Calculated properties

HSE run on Al3RuO6 in R-3c finished: calculated minimum vertical gap between the valence and conduction bands = 2.39 eV, calculated energy gap including spin-orbit interaction = 2.35 eV